Relaxed structures from a DFT study of the reaction H2O → OH* + H* (dissociative adsorption) on bare anatase TiO2(101)

They can include metastable forms, forms that only their symmetry keeps from distorting, and reference structures, such as a clean host or a free molecule. Many lattices were held, and may come from another functional. Learned potentials proposed many of the starting structures, and made any amorphous part.

A slab (2 H, 97 O and 48 Ti atoms), relaxed in r2SCAN+rVV10 with the first 36 atoms held:
147
Lattice="11.3252 0 0 0 10.2475 0 0 0 27.5" pbc="T T F"
O 3.773 1.525 6
O 7.548 1.525 6
O 11.323 1.525 6
O 1.885 6.649 6
O 5.661 6.649 6
O 9.436 6.649 6
O 1.886 3.627 6.66
O 5.661 3.627 6.66
O 9.436 3.627 6.66
O 3.773 8.751 6.66
O 7.548 8.751 6.66
O 11.323 8.751 6.66
Ti 3.774 3.12 6.878
Ti 7.549 3.12 6.878
Ti 11.324 3.12 6.878
Ti 1.886 8.243 6.878
Ti 5.661 8.243 6.878
Ti 9.436 8.243 6.878
Ti 3.773 0.345 7.408
Ti 7.548 0.345 7.408
Ti 11.323 0.345 7.408
O 3.773 5.083 7.402
O 7.548 5.083 7.402
O 11.323 5.083 7.402
Ti 1.885 5.469 7.408
Ti 5.66 5.469 7.408
Ti 9.435 5.469 7.408
O 1.886 10.207 7.402
O 5.661 10.207 7.402
O 9.436 10.207 7.402
O 3.773 2.171 8.378
O 7.549 2.171 8.378
O 11.324 2.171 8.378
O 1.886 7.295 8.378
O 5.661 7.295 8.378
O 9.436 7.295 8.378
O 1.885 5.045 9.448
O 5.662 5.045 9.449
O 9.436 5.044 9.449
O 0 10.162 9.453
O 3.774 10.159 9.464
O 7.547 10.162 9.454
Ti 3.774 1.655 10.322
Ti 7.549 1.67 10.323
Ti 11.323 1.67 10.323
Ti 1.888 6.8 10.318
Ti 5.661 6.8 10.319
Ti 9.437 6.799 10.32
O 1.887 2.067 10.371
O 5.66 2.067 10.371
O 9.436 2.07 10.37
O 0 7.199 10.371
O 3.774 7.2 10.373
O 7.548 7.199 10.371
O 3.774 3.567 10.929
O 7.548 3.566 10.937
O 11.324 3.566 10.937
Ti 1.891 3.946 10.981
Ti 5.657 3.947 10.982
Ti 9.437 3.952 10.987
O 1.887 8.689 10.959
O 5.661 8.689 10.959
O 9.436 8.691 10.953
Ti 0 9.079 10.997
Ti 3.774 9.073 11.026
Ti 7.549 9.079 10.998
O 7.549 0.613 11.846
O 11.323 0.612 11.845
O 1.893 5.738 11.842
O 5.655 5.738 11.842
O 9.436 5.738 11.839
O 3.774 0.609 11.855
O 1.894 3.534 12.945
O 5.653 3.534 12.946
O 9.435 3.539 12.953
O 3.774 8.647 13.003
O 0.002 8.658 12.973
O 7.545 8.659 12.973
Ti 3.774 0.168 13.829
Ti 7.55 0.195 13.822
Ti 11.321 0.194 13.821
Ti 1.888 5.334 13.791
Ti 5.661 5.333 13.793
Ti 9.437 5.329 13.805
O -0.001 5.722 13.85
O 1.887 0.575 13.861
O 5.659 0.576 13.863
O 9.436 0.579 13.863
O 3.774 5.708 13.884
O 7.549 5.722 13.851
O 3.773 2.076 14.436
O 7.549 2.077 14.424
O 11.322 2.077 14.42
O 9.436 7.204 14.447
Ti 1.89 2.468 14.459
Ti 5.656 2.47 14.462
Ti 9.436 2.481 14.476
O 1.888 7.193 14.472
O 5.66 7.194 14.47
Ti 7.55 7.604 14.5
Ti 11.324 7.604 14.5
Ti 3.775 7.587 14.581
O 1.859 4.228 15.322
O 5.689 4.23 15.323
O 9.437 4.238 15.338
O 0.003 9.368 15.365
O 3.772 9.364 15.388
O 7.545 9.367 15.366
O 1.871 1.991 16.418
O 5.669 1.992 16.419
O 9.437 1.994 16.428
O 7.557 7.128 16.445
O 11.31 7.128 16.445
O 3.777 7.121 16.521
Ti 1.896 3.86 17.312
Ti 5.651 3.857 17.322
O 3.775 4.258 17.266
Ti 9.435 3.829 17.382
O 7.551 4.225 17.361
O 11.32 4.223 17.363
Ti 3.774 8.927 17.43
Ti 0.006 8.963 17.414
Ti 7.542 8.963 17.413
O 1.89 9.355 17.427
O 5.657 9.353 17.426
O 9.437 9.351 17.418
Ti 1.898 1.082 17.936
Ti 5.649 1.079 17.935
Ti 9.437 1.059 17.934
Ti 7.557 6.175 17.939
Ti 11.314 6.175 17.938
O 1.866 5.661 18.149
Ti 3.772 6.153 18.106
O 0.006 0.569 18.165
O 3.774 0.566 18.163
O 7.542 0.567 18.162
O 5.681 5.659 18.167
O 9.436 5.664 18.171
O 1.962 2.713 18.783
O 5.6 2.706 18.784
O 9.433 2.665 18.8
O 0.005 7.777 18.815
O 7.546 7.779 18.815
O 3.774 7.797 18.877
H 3.035 4.272 19.933
H 4.555 4.387 20.032
O 3.751 4.929 19.988

A slab (2 H, 97 O and 48 Ti atoms), relaxed in r2SCAN+rVV10 with the first 36 atoms held:
147
Lattice="11.3252 0 0 0 10.2475 0 0 0 27.5" pbc="T T F"
O 3.773 1.525 6
O 7.548 1.525 6
O 11.323 1.525 6
O 1.885 6.649 6
O 5.661 6.649 6
O 9.436 6.649 6
O 1.886 3.627 6.66
O 5.661 3.627 6.66
O 9.436 3.627 6.66
O 3.773 8.751 6.66
O 7.548 8.751 6.66
O 11.323 8.751 6.66
Ti 3.774 3.12 6.878
Ti 7.549 3.12 6.878
Ti 11.324 3.12 6.878
Ti 1.886 8.243 6.878
Ti 5.661 8.243 6.878
Ti 9.436 8.243 6.878
Ti 3.773 0.345 7.408
Ti 7.548 0.345 7.408
Ti 11.323 0.345 7.408
O 3.773 5.083 7.402
O 7.548 5.083 7.402
O 11.323 5.083 7.402
Ti 1.885 5.469 7.408
Ti 5.66 5.469 7.408
Ti 9.435 5.469 7.408
O 1.886 10.207 7.402
O 5.661 10.207 7.402
O 9.436 10.207 7.402
O 3.773 2.171 8.378
O 7.549 2.171 8.378
O 11.324 2.171 8.378
O 1.886 7.295 8.378
O 5.661 7.295 8.378
O 9.436 7.295 8.378
O 0 10.168 9.448
O 3.773 10.166 9.448
O 7.548 10.168 9.448
O 1.885 5.037 9.453
O 5.662 5.037 9.453
O 9.436 5.034 9.463
Ti 3.774 1.674 10.32
Ti 7.55 1.675 10.318
Ti 11.323 1.674 10.318
Ti 1.888 6.792 10.322
Ti 5.661 6.792 10.323
Ti 9.438 6.777 10.322
O 1.886 2.073 10.371
O 5.662 2.073 10.37
O 9.437 2.073 10.374
O 3.774 7.192 10.37
O 7.55 7.19 10.37
O 11.323 7.189 10.37
O 1.886 8.688 10.937
O 5.662 8.688 10.937
O 9.436 8.689 10.93
O 3.774 3.565 10.953
O 7.55 3.563 10.958
O 11.324 3.563 10.957
Ti 9.437 3.947 11.025
Ti 1.886 3.953 10.997
Ti 5.662 3.953 10.997
Ti 3.773 9.075 10.985
Ti 7.552 9.068 10.981
Ti 11.319 9.069 10.982
O 3.774 0.612 11.839
O 7.555 0.612 11.841
O 11.319 0.611 11.842
O 1.887 5.733 11.845
O 5.661 5.733 11.845
O 9.436 5.73 11.854
O 7.557 8.653 12.943
O 11.317 8.654 12.944
O 1.883 3.53 12.971
O 5.665 3.53 12.971
O 9.436 3.519 13.001
O 3.774 8.658 12.953
Ti 3.772 0.197 13.805
Ti 7.548 0.206 13.791
Ti 11.322 0.204 13.792
Ti 1.889 5.313 13.82
Ti 5.662 5.314 13.82
Ti 9.438 5.286 13.828
O 1.887 0.591 13.851
O 5.661 0.591 13.851
O 9.437 0.578 13.884
O 3.774 5.697 13.864
O 7.551 5.694 13.863
O 11.322 5.694 13.862
O 3.774 2.075 14.446
O 1.888 7.196 14.422
O 5.661 7.195 14.421
O 9.437 7.195 14.434
O 7.55 2.065 14.467
O 11.323 2.066 14.467
Ti 1.885 2.476 14.498
Ti 5.657 2.476 14.498
Ti 3.774 7.598 14.475
Ti 7.553 7.59 14.459
Ti 11.319 7.588 14.46
Ti 9.435 2.458 14.578
O 0.025 9.347 15.322
O 7.522 9.347 15.321
O 3.774 9.355 15.338
O 1.883 4.238 15.364
O 5.664 4.237 15.363
O 9.436 4.234 15.386
O 1.896 1.997 16.443
O 5.651 1.997 16.443
O 0.01 7.108 16.418
O 3.774 7.11 16.427
O 7.539 7.109 16.417
O 9.437 1.988 16.519
Ti 7.558 8.974 17.316
Ti 11.314 8.974 17.318
O 9.435 9.372 17.266
Ti 1.88 3.831 17.411
Ti 5.669 3.831 17.411
Ti 9.436 3.797 17.429
O 3.774 4.22 17.414
O 7.552 4.223 17.422
O 11.32 4.223 17.423
Ti 3.774 8.945 17.381
O 1.889 9.341 17.36
O 5.657 9.34 17.361
Ti 1.895 1.044 17.937
Ti 5.651 1.045 17.937
Ti 3.774 6.174 17.933
Ti 7.56 6.196 17.934
Ti 11.312 6.195 17.934
Ti 9.435 1.022 18.103
O 0.018 0.528 18.159
O 3.773 0.531 18.171
O 7.528 0.529 18.157
O 1.879 5.682 18.164
O 5.669 5.682 18.164
O 9.436 5.682 18.163
O 1.884 2.647 18.813
O 5.663 2.647 18.813
O 3.774 7.78 18.8
O 7.614 7.825 18.783
O 11.259 7.824 18.783
O 9.436 2.666 18.875
H 8.672 9.445 19.981
H 10.2 9.45 19.985
O 9.434 10.047 19.988

A slab (2 H, 97 O and 48 Ti atoms), relaxed in r2SCAN+rVV10 with the first 36 atoms held:
147
Lattice="11.3252 0 0 0 10.2475 0 0 0 27.5" pbc="T T F"
O 3.773 1.525 6
O 7.548 1.525 6
O 11.323 1.525 6
O 1.885 6.649 6
O 5.661 6.649 6
O 9.436 6.649 6
O 1.886 3.627 6.66
O 5.661 3.627 6.66
O 9.436 3.627 6.66
O 3.773 8.751 6.66
O 7.548 8.751 6.66
O 11.323 8.751 6.66
Ti 3.774 3.12 6.878
Ti 7.549 3.12 6.878
Ti 11.324 3.12 6.878
Ti 1.886 8.243 6.878
Ti 5.661 8.243 6.878
Ti 9.436 8.243 6.878
Ti 3.773 0.345 7.408
Ti 7.548 0.345 7.408
Ti 11.323 0.345 7.408
O 3.773 5.083 7.402
O 7.548 5.083 7.402
O 11.323 5.083 7.402
Ti 1.885 5.469 7.408
Ti 5.66 5.469 7.408
Ti 9.435 5.469 7.408
O 1.886 10.207 7.402
O 5.661 10.207 7.402
O 9.436 10.207 7.402
O 3.773 2.171 8.378
O 7.549 2.171 8.378
O 11.324 2.171 8.378
O 1.886 7.295 8.378
O 5.661 7.295 8.378
O 9.436 7.295 8.378
O 3.773 10.164 9.448
O 1.885 5.038 9.45
O 5.662 5.039 9.451
O 9.437 5.036 9.456
O -0.001 10.165 9.45
O 7.549 10.165 9.45
Ti 3.774 1.671 10.321
Ti 7.55 1.67 10.322
Ti 11.324 1.669 10.321
Ti 1.887 6.794 10.322
Ti 5.663 6.793 10.322
Ti 9.438 6.783 10.321
O 1.886 2.07 10.371
O 5.662 2.07 10.37
O 9.437 2.069 10.373
O 3.774 7.192 10.37
O 7.55 7.191 10.371
O 11.323 7.19 10.372
O 3.774 3.563 10.947
O 7.549 3.563 10.948
O 11.324 3.563 10.949
O 1.886 8.687 10.941
O 5.662 8.688 10.94
O 9.436 8.688 10.939
Ti 9.437 3.946 11.008
Ti 1.885 3.951 10.99
Ti 5.662 3.951 10.99
Ti 3.773 9.074 10.985
Ti 7.551 9.072 10.987
Ti 11.32 9.072 10.988
O 3.774 0.607 11.841
O 7.552 0.609 11.844
O 11.321 0.608 11.844
O 1.886 5.732 11.843
O 5.662 5.731 11.844
O 9.436 5.728 11.848
O 1.882 3.526 12.961
O 5.666 3.526 12.961
O 9.436 3.517 12.98
O 3.775 8.649 12.955
O 7.552 8.65 12.954
O 11.322 8.65 12.954
Ti 3.773 0.186 13.809
Ti 7.549 0.19 13.809
Ti 11.321 0.188 13.81
Ti 1.887 5.31 13.814
Ti 5.665 5.31 13.815
Ti 9.438 5.292 13.817
O 1.886 0.575 13.858
O 5.661 0.575 13.857
O 9.437 0.571 13.874
O 3.774 5.693 13.859
O 7.55 5.69 13.862
O 11.324 5.691 13.862
O 3.774 2.068 14.429
O 1.887 7.189 14.431
O 5.662 7.188 14.431
O 9.437 7.189 14.429
O 7.549 2.061 14.454
O 11.324 2.062 14.453
Ti 1.885 2.467 14.482
Ti 5.659 2.467 14.481
Ti 9.435 2.457 14.538
Ti 3.774 7.589 14.475
Ti 7.553 7.589 14.473
Ti 11.32 7.588 14.474
O 0.006 9.341 15.343
O 3.774 9.343 15.345
O 7.541 9.341 15.343
O 1.887 4.223 15.354
O 5.66 4.223 15.354
O 9.437 4.225 15.364
O 1.901 1.975 16.428
O 5.647 1.976 16.428
O 3.774 7.091 16.427
O 7.553 7.096 16.423
O 11.322 7.095 16.423
O 9.438 1.97 16.482
Ti 1.883 3.803 17.396
Ti 5.666 3.803 17.395
Ti 9.437 3.79 17.403
O 0.001 4.194 17.397
O 3.774 4.19 17.399
O 7.547 4.194 17.396
Ti 3.773 8.917 17.386
Ti 7.553 8.933 17.375
Ti 11.319 8.933 17.375
O 1.889 9.314 17.373
O 5.657 9.314 17.374
O 9.436 9.337 17.352
Ti 1.896 1.021 17.919
Ti 5.65 1.021 17.919
Ti 3.774 6.145 17.926
Ti 7.554 6.156 17.924
Ti 11.319 6.155 17.924
Ti 9.435 1.007 18.034
O 0.019 0.519 18.161
O 3.773 0.51 18.165
O 7.528 0.52 18.159
O 1.886 5.645 18.157
O 5.662 5.645 18.157
O 9.437 5.653 18.156
O 1.882 2.619 18.805
O 5.666 2.618 18.805
O 9.435 2.666 18.837
O 3.774 7.747 18.801
O 7.552 7.761 18.793
O 11.319 7.761 18.793
O 9.436 0.182 20.11
H 8.674 0.506 20.606
H 10.222 0.469 20.59

A slab (2 H, 97 O and 48 Ti atoms), relaxed in r2SCAN+rVV10 with the first 36 atoms held:
147
Lattice="11.3252 0 0 0 10.2475 0 0 0 27.5" pbc="T T F"
O 3.773 1.525 6
O 7.548 1.525 6
O 11.323 1.525 6
O 1.886 6.649 6
O 5.661 6.649 6
O 9.436 6.649 6
O 1.886 3.627 6.66
O 5.661 3.627 6.66
O 9.436 3.627 6.66
O 3.773 8.751 6.66
O 7.548 8.751 6.66
O 11.323 8.751 6.66
Ti 3.774 3.12 6.878
Ti 7.549 3.12 6.878
Ti 11.324 3.12 6.878
Ti 1.886 8.243 6.878
Ti 5.661 8.243 6.878
Ti 9.436 8.243 6.878
Ti 3.773 0.345 7.408
Ti 7.548 0.345 7.408
Ti 11.323 0.345 7.408
O 3.773 5.083 7.402
O 7.548 5.083 7.402
O 11.324 5.083 7.402
Ti 1.885 5.469 7.408
Ti 5.66 5.469 7.408
Ti 9.435 5.469 7.408
O 1.886 10.207 7.402
O 5.661 10.207 7.402
O 9.436 10.207 7.402
O 3.774 2.171 8.378
O 7.549 2.171 8.378
O 11.324 2.171 8.378
O 1.886 7.295 8.378
O 5.661 7.295 8.378
O 9.436 7.295 8.378
O 1.888 5.044 9.448
O 5.661 5.043 9.448
O 9.436 5.044 9.448
O 3.772 10.161 9.453
O 7.55 10.161 9.453
O 11.324 10.158 9.462
Ti -0.001 1.654 10.322
Ti 3.775 1.67 10.322
Ti 7.549 1.669 10.322
Ti 1.886 6.8 10.318
Ti 5.662 6.798 10.32
Ti 9.439 6.799 10.318
O 1.886 2.066 10.369
O 5.662 2.069 10.367
O 9.438 2.066 10.37
O -0.001 7.198 10.371
O 3.773 7.198 10.369
O 7.55 7.199 10.368
O -0.001 3.564 10.93
O 3.774 3.564 10.939
O 7.55 3.565 10.937
Ti 1.882 3.947 10.981
Ti 9.441 3.946 10.981
Ti 5.662 3.951 10.985
O 1.886 8.687 10.959
O 5.662 8.689 10.954
O 9.437 8.687 10.959
Ti 3.773 9.078 10.996
Ti 7.548 9.077 10.996
Ti 11.323 9.072 11.024
O 3.775 0.61 11.844
O 7.549 0.61 11.845
O 1.88 5.736 11.84
O 5.662 5.736 11.838
O 9.442 5.736 11.84
O 0.001 0.606 11.854
O 1.879 3.531 12.944
O 9.443 3.53 12.944
O 5.662 3.535 12.953
O -0.001 8.643 13
O 3.772 8.655 12.971
O 7.553 8.654 12.97
Ti -0.001 0.163 13.828
Ti 3.775 0.189 13.82
Ti 7.547 0.192 13.819
Ti 1.886 5.328 13.792
Ti 5.664 5.324 13.804
Ti 9.439 5.329 13.792
O 3.775 5.717 13.846
O 7.55 5.717 13.847
O 1.885 0.571 13.862
O 5.662 0.574 13.863
O 9.439 0.572 13.86
O 0 5.704 13.88
O 0 2.072 14.434
O 3.776 2.073 14.421
O 7.548 2.073 14.421
O 5.662 7.198 14.448
Ti 1.881 2.466 14.46
Ti 5.659 2.477 14.475
Ti 9.44 2.465 14.459
O 1.886 7.189 14.469
O 9.439 7.189 14.469
Ti 3.775 7.597 14.496
Ti 7.549 7.601 14.497
Ti -0.001 7.583 14.576
O 1.914 4.225 15.322
O 5.661 4.234 15.337
O 9.409 4.225 15.321
O 3.772 9.361 15.363
O 7.554 9.362 15.362
O 11.324 9.358 15.385
O 1.897 1.986 16.418
O 5.663 1.989 16.427
O 9.428 1.986 16.417
O 3.785 7.12 16.442
O 7.539 7.121 16.442
O 0.001 7.113 16.519
Ti 1.878 3.85 17.319
Ti 9.448 3.852 17.316
O -0.001 4.249 17.266
Ti 5.663 3.822 17.381
O 3.778 4.217 17.36
O 7.546 4.218 17.359
Ti 0 8.919 17.429
Ti 3.768 8.955 17.41
Ti 7.557 8.956 17.41
O 1.883 9.347 17.421
O 5.662 9.345 17.412
O 9.441 9.347 17.422
Ti 1.875 1.071 17.934
Ti 5.662 1.052 17.932
Ti 9.449 1.073 17.933
Ti 3.784 6.168 17.936
Ti 7.54 6.169 17.936
Ti 0 6.145 18.103
O 0 0.559 18.164
O 3.767 0.558 18.163
O 7.558 0.56 18.163
O 1.907 5.653 18.158
O 5.662 5.656 18.171
O 9.417 5.654 18.155
O 1.825 2.7 18.783
O 5.661 2.657 18.799
O 9.503 2.702 18.782
O 3.773 7.771 18.812
O 7.553 7.771 18.812
O 0 7.79 18.875
H 0.766 4.333 19.994
H 10.564 4.309 19.97
O 11.318 4.921 19.988

A slab (2 H, 97 O and 48 Ti atoms), relaxed in r2SCAN+rVV10 with the first 36 atoms held:
147
Lattice="11.3252 0 0 0 10.2475 0 0 0 27.5" pbc="T T F"
O 3.773 1.525 6
O 7.548 1.525 6
O 11.323 1.525 6
O 1.885 6.649 6
O 5.661 6.649 6
O 9.436 6.649 6
O 1.886 3.627 6.66
O 5.661 3.627 6.66
O 9.436 3.627 6.66
O 3.773 8.751 6.66
O 7.548 8.751 6.66
O 11.323 8.751 6.66
Ti 3.774 3.12 6.878
Ti 7.549 3.12 6.878
Ti 11.324 3.12 6.878
Ti 1.886 8.243 6.878
Ti 5.661 8.243 6.878
Ti 9.436 8.243 6.878
Ti 3.773 0.345 7.408
Ti 7.548 0.345 7.408
Ti 11.323 0.345 7.408
O 3.773 5.083 7.402
O 7.548 5.083 7.402
O 11.323 5.083 7.402
Ti 1.885 5.469 7.408
Ti 5.66 5.469 7.408
Ti 9.435 5.469 7.408
O 1.886 10.207 7.402
O 5.661 10.207 7.402
O 9.436 10.207 7.402
O 3.773 2.171 8.378
O 7.549 2.171 8.378
O 11.324 2.171 8.378
O 1.886 7.295 8.378
O 5.661 7.295 8.378
O 9.436 7.295 8.378
O 1.885 5.044 9.449
O 5.663 5.044 9.449
O 9.436 5.042 9.448
O 0 10.161 9.452
O 3.775 10.158 9.468
O 7.548 10.161 9.454
Ti 3.778 1.632 10.315
Ti 7.546 1.669 10.322
Ti 11.322 1.669 10.321
Ti 1.892 6.806 10.307
Ti 5.661 6.797 10.319
Ti 9.437 6.796 10.32
O 1.887 2.066 10.369
O 5.66 2.064 10.371
O 9.436 2.067 10.37
O 0.001 7.194 10.372
O 3.773 7.195 10.38
O 7.548 7.196 10.372
O -0.001 3.563 10.938
O 3.774 3.566 10.931
O 7.548 3.563 10.937
Ti 1.897 3.934 10.975
Ti 5.651 3.945 10.984
Ti 9.435 3.948 10.984
O 1.885 8.686 10.954
O 5.662 8.687 10.958
O 9.437 8.688 10.951
Ti 7.546 9.076 10.997
Ti 11.323 9.076 10.995
Ti 3.774 9.061 11.069
O 7.552 0.611 11.846
O 11.324 0.609 11.845
O 1.896 5.738 11.842
O 5.653 5.735 11.844
O 9.436 5.734 11.839
O 3.772 0.615 11.858
O 1.893 3.534 12.947
O 5.653 3.533 12.948
O 9.433 3.533 12.952
O 0.004 8.654 12.968
O 3.773 8.652 13.007
O 7.548 8.657 12.97
Ti 1.898 5.361 13.748
Ti 3.781 0.129 13.824
Ti 7.542 0.196 13.818
Ti 11.314 0.193 13.816
Ti 5.663 5.328 13.797
Ti 9.438 5.324 13.801
O 1.887 0.573 13.869
O 5.659 0.573 13.863
O 9.435 0.575 13.863
O 0.002 5.715 13.853
O 3.772 5.699 13.904
O 7.55 5.709 13.861
O 3.77 2.078 14.441
O 7.548 2.072 14.427
O 11.322 2.071 14.421
Ti 1.897 2.445 14.441
O 9.436 7.201 14.43
Ti 5.644 2.469 14.466
Ti 9.431 2.477 14.473
O 1.886 7.191 14.476
O 5.665 7.192 14.46
Ti 7.547 7.601 14.494
Ti 11.321 7.6 14.492
Ti 3.782 7.552 14.696
O 1.862 4.236 15.324
O 5.68 4.226 15.331
O 9.442 4.232 15.338
O 3.785 9.377 15.396
O 7.547 9.362 15.364
O 11.322 9.361 15.36
O 1.857 2.009 16.439
O 5.665 1.988 16.417
O 9.443 1.986 16.429
O 7.566 7.124 16.44
O 11.274 7.125 16.441
O 3.809 7.141 16.536
Ti 1.925 3.954 17.202
Ti 5.669 3.856 17.341
O 3.77 4.256 17.301
Ti 9.447 3.817 17.378
O 7.557 4.215 17.352
O 11.322 4.211 17.37
Ti 3.804 8.864 17.428
Ti 7.54 8.952 17.405
Ti 11.308 8.95 17.399
O 5.664 9.336 17.44
O 9.444 9.345 17.417
O 1.893 9.371 17.382
Ti 1.911 0.985 17.875
Ti 5.648 1.072 17.928
Ti 9.435 1.055 17.936
Ti 7.555 6.171 17.937
Ti 11.293 6.172 17.937
O 7.549 0.559 18.148
O 1.85 5.677 18.087
O 0.022 0.562 18.166
O 3.768 0.572 18.165
O 9.434 5.648 18.183
O 5.703 5.658 18.168
Ti 3.771 6.065 18.391
O 1.989 2.713 18.842
O 5.626 2.685 18.781
O 9.439 2.654 18.802
O 0.01 7.779 18.807
O 7.562 7.774 18.811
O 3.754 7.824 18.909
H 2.61 3.055 19.505
O 3.714 5.153 19.983
H 4.513 4.86 20.434

A slab (2 H, 97 O and 48 Ti atoms), relaxed in r2SCAN+rVV10 with the first 36 atoms held:
147
Lattice="11.3252 0 0 0 10.2475 0 0 0 27.5" pbc="T T F"
O 3.773 1.525 6
O 7.548 1.525 6
O 11.323 1.525 6
O 1.886 6.649 6
O 5.661 6.649 6
O 9.436 6.649 6
O 1.886 3.627 6.66
O 5.661 3.627 6.66
O 9.436 3.627 6.66
O 3.773 8.751 6.66
O 7.548 8.751 6.66
O 11.323 8.751 6.66
Ti 3.774 3.12 6.878
Ti 7.549 3.12 6.878
Ti 11.324 3.12 6.878
Ti 1.886 8.243 6.878
Ti 5.661 8.243 6.878
Ti 9.436 8.243 6.878
Ti 3.773 0.345 7.408
Ti 7.548 0.345 7.408
Ti 11.323 0.345 7.408
O 3.773 5.083 7.402
O 7.548 5.083 7.402
O 11.324 5.083 7.402
Ti 1.885 5.469 7.408
Ti 5.66 5.469 7.408
Ti 9.435 5.469 7.408
O 1.886 10.207 7.402
O 5.661 10.207 7.402
O 9.436 10.207 7.402
O 3.774 2.171 8.378
O 7.549 2.171 8.378
O 11.324 2.171 8.378
O 1.886 7.295 8.378
O 5.661 7.295 8.378
O 9.436 7.295 8.378
O 7.549 10.166 9.448
O 1.887 5.034 9.467
O 5.659 5.039 9.451
O 9.439 5.039 9.451
O 3.774 10.168 9.452
O 11.324 10.168 9.452
Ti 3.775 1.673 10.32
Ti 7.549 1.673 10.32
Ti 11.324 1.671 10.32
Ti 1.888 6.773 10.306
Ti 5.661 6.796 10.32
Ti 9.439 6.796 10.321
O 1.887 2.073 10.375
O 5.661 2.072 10.37
O 9.438 2.072 10.371
O 0.002 7.191 10.37
O 3.771 7.192 10.371
O 7.549 7.194 10.365
O 1.886 8.689 10.936
O 5.66 8.689 10.939
O 9.438 8.689 10.938
O 0 3.563 10.957
O 3.773 3.563 10.957
O 7.549 3.565 10.95
Ti 1.886 3.93 11.045
Ti 5.661 3.954 10.994
Ti 9.437 3.954 10.994
Ti 0.006 9.071 10.99
Ti 3.765 9.072 10.99
Ti 7.548 9.072 10.984
O 0.012 0.616 11.848
O 3.762 0.616 11.847
O 7.55 0.611 11.838
O 5.663 5.737 11.841
O 9.435 5.737 11.841
O 1.886 5.734 11.852
O 7.55 8.657 12.95
O 1.887 3.526 13.018
O 5.652 3.536 12.964
O 9.446 3.536 12.964
O 0.001 8.664 12.953
O 3.774 8.663 12.953
Ti 3.777 0.204 13.805
Ti 7.548 0.2 13.801
Ti 11.321 0.205 13.804
Ti 1.888 5.292 13.772
Ti 5.664 5.325 13.812
Ti 9.438 5.323 13.813
O 1.887 0.593 13.909
O 5.659 0.587 13.859
O 9.441 0.588 13.859
O 0.004 5.701 13.855
O 3.771 5.702 13.855
O 7.55 5.703 13.856
O 7.549 2.082 14.407
O 1.887 7.206 14.419
O 5.662 7.199 14.427
O 9.439 7.2 14.426
O 3.777 2.07 14.484
O 11.324 2.07 14.484
Ti 5.662 2.483 14.489
Ti 9.433 2.481 14.49
Ti 0.011 7.592 14.469
Ti 3.762 7.59 14.47
Ti 7.55 7.603 14.475
Ti 1.886 2.422 14.658
O 0.001 9.351 15.337
O 3.773 9.351 15.338
O 7.55 9.356 15.334
O 5.658 4.244 15.352
O 9.44 4.245 15.353
O 1.887 4.283 15.393
O 5.723 2.008 16.429
O 9.378 2.008 16.428
O 0.003 7.111 16.418
O 3.772 7.112 16.418
O 7.55 7.107 16.428
O 1.886 2.078 16.569
Ti 1.889 3.858 17.268
Ti 3.81 8.971 17.343
Ti 11.289 8.972 17.343
O 5.679 9.325 17.346
O 9.419 9.325 17.345
Ti 5.658 3.835 17.394
Ti 9.444 3.836 17.394
O 0.002 4.235 17.394
O 3.773 4.235 17.395
O 7.55 4.222 17.399
Ti 7.549 8.929 17.385
O 1.887 9.385 17.399
Ti 5.685 1.055 17.924
Ti 9.414 1.054 17.923
Ti 0.008 6.196 17.936
Ti 3.768 6.197 17.936
Ti 7.55 6.167 17.933
O 3.834 0.549 18.075
O 11.265 0.549 18.075
O 7.55 0.516 18.187
O 1.888 5.686 18.178
O 5.659 5.675 18.164
O 9.441 5.675 18.165
Ti 1.887 0.849 18.287
O 5.648 2.655 18.801
O 9.451 2.654 18.8
O 0.003 7.812 18.783
O 3.773 7.811 18.783
O 7.55 7.771 18.803
O 1.889 2.74 18.925
H 1.883 2.952 19.862
O 1.882 0.355 20.03
H 1.85 9.67 20.28
